- Ba4HfNb9O18 (P4/mmm): r²SCAN unscreened free-carrier plasma energy ħω_p 2.61 eV, minimum unscreened plasma energy over polarizations 0.48 eV, lowest plasmon frequency 13.33 eV, solar absorptance of an opaque sample 65 %, visible light transmission (VLT) through a 10 nm film 47 %, hyperbolic window width 0.36 eV